| formula | symmetry | system | theory | result |
|---|---|---|---|---|
| MgPbSSe | P-4m2 | - | PET-OMAD-S (machine-learned potential) | lowest q = 0 optical phonon frequency ν_opt (minus sign if imaginary) -56.16 cm⁻¹ |
| CsCu2BiCl6 (cesium copper bismuth chloride) | R-3 | - | DFT-r2SCAN | lowest q = 0 optical phonon frequency ν_opt (minus sign if imaginary) 22.99 cm⁻¹; orientationally averaged electronic relative permittivity ε_r,∞ 3.292; directionally averaged long-wavelength refractive index 1.814; optical birefringence (extraordinary minus ordinary) -0.308 |
| H4SnNCl3 | R3 | - | DFT-HSE06 | lowest q = 0 optical phonon frequency ν_opt (minus sign if imaginary) 45.88 cm⁻¹ |
| SnTe (tin telluride) | Pnma | 4 GPa | rVV10 | lowest q = 0 optical phonon frequency ν_opt (minus sign if imaginary) 23.42 cm⁻¹ |
| Ca3SbIBr2 | P4/mmm | - | DFT-PBEsol | lowest q = 0 optical phonon frequency ν_opt (minus sign if imaginary) 11.93 cm⁻¹ |
| Au-Pd-In compound AuPdIn | C2/m | - | MACE-MPA-0 (machine-learned potential) | lowest q = 0 optical phonon frequency ν_opt (minus sign if imaginary) 49.80 cm⁻¹ |
| LaBiAl2O6 (lanthanum bismuth aluminum oxide) | Imm2 | under uniaxial strain of +1.5% in the [100] direction | DFT-r2SCAN | lowest q = 0 optical phonon frequency ν_opt (minus sign if imaginary) 38.86 cm⁻¹ |
| Ti2S2SeTe | P3m1 | - | rVV10 | lowest q = 0 optical phonon frequency ν_opt (minus sign if imaginary) 31.18 cm⁻¹ |
| MgMoBr6 | R-3 | - | DFT-PBEsol | lowest q = 0 optical phonon frequency ν_opt (minus sign if imaginary) 66.50 cm⁻¹ |
| Gd-Ir-Ga compound GdIr2Ga2 | I4/mmm | uniaxial [001] strain of +2%, laterally clamped | PET-OMat-S (machine-learned potential) | lowest q = 0 optical phonon frequency ν_opt (minus sign if imaginary) 58.00 cm⁻¹ |
| Pt2TiS3Se3 | Cm | cell parameters taken from HfPt2S3Se3 | rVV10 | lowest q = 0 optical phonon frequency ν_opt (minus sign if imaginary) -38.99 cm⁻¹ |
| Sr-Sc-In-Ga compound Sr4Sc4In3Ga | I4mm | under uniaxial strain of +1% in the [110] direction | PET-OMat-S (machine-learned potential) | lowest q = 0 optical phonon frequency ν_opt (minus sign if imaginary) 60.14 cm⁻¹ |